First-principles data

Task: estimate the r²SCAN result for Mn at the Sc site in the (111)-oriented Al3Sc/TiN coincidence-lattice interface with N-terminated TiN (on the highest-compression Sc site, 1 solute per 0.87 nm², 1:4 surface-cell ratio, 0° in-plane rotation, TiN under -3.4% and -3.4% strain) (remark: not checked against measurements; an idealized interface, with no sites tried inside the TiN).
Answer: E_seg vs. substitutional solute in bulk Al3Sc (E_seg < 0: segregation favored) -0.15 eV

Q: What does RPBE give for Mo_Al at the Σ11 (113)[1-10] symmetric tilt boundary in L1_2-ordered Al3Sc (area per solute atom of 1.11 nm²) (remark: not checked against measurements)?
A: The E_seg at the most stable segregation site, relative to a substitutional site in bulk Al3Sc (negative if bound) is -0.03 eV.

Task: estimate the r²SCAN result for Co substituting for Sc at the coincidence interface of Al3Sc(111) with Ru(0001) (substituting on the most compressed Sc site, one solute atom per 0.87 nm², matched at 3:13 surface cells, rotated by 16.1°, Ru strained by 2.7% and 2.7%) (remark: not checked against measurements; an idealized interface, with no sites tried inside the Ru).
Answer: E_seg vs. substitutional solute in bulk Al3Sc (E_seg < 0: segregation favored) -1.01 eV

Task: estimate the PBEsol result for Sc substituting for Al at the coincidence interface of Al3Sc(111) with N-terminated wurtzite AlN(000-1) (one antisite atom per 1.16 nm², matched at 4:13 surface cells, rotated by 13.9°, AlN strained by 3.2% and 3.2%) (remark: not checked against measurements; an idealized interface, with no sites tried inside the AlN).
Answer: E_seg at the most stable segregation site, relative to a substitutional site in bulk Al3Sc (negative if bound) -1.44 eV

Task: estimate the RPBE result for Co substituting for Al at the coincidence interface of Al3Sc(111) with N-terminated WC-type TaN(0001) (one solute atom per 0.87 nm², matched at 1:4 surface cells, rotated by 0°, TaN strained by -1.6% and -1.6%) (remark: not checked against measurements; an idealized interface, with no sites tried inside the TaN).
Answer: E_seg at the most stable segregation site, relative to a substitutional site in bulk Al3Sc (negative if bound) -0.07 eV

Q: What does r2SCAN+rVV10 give for W replacing Al at the coincidence-site interface joining the (111) face of Al3Sc to a graphene bilayer (substitutional solute, most compressed Al site, 0.87 nm² of interface per solute atom, 3:16 commensurate surface cells, in-plane rotation 30°, graphene strained 1.8% and 1.8%) (remark: not checked against measurements; an idealized interface, with no sites tried inside the graphene)?
A: The E_seg vs. substitutional solute in bulk Al3Sc (E_seg < 0: segregation favored) is 0.11 eV.

Q: What does PBEsol give for an atom of ruthenium replacing scandium at the coincidence interface joining the (111) face of Al3Sc to the (0001) face of titanium (0.87 nm² of interface per solute atom, supercell with 1:4 surface cells, rotation angle 0°, in-plane strains in Ti of -1.6% and -1.6%) (remark: not checked against measurements; an idealized interface, with no sites tried inside the Ti)?
A: The E_seg at the most stable segregation site, relative to a substitutional site in bulk Al3Sc (negative if bound) is -1.42 eV.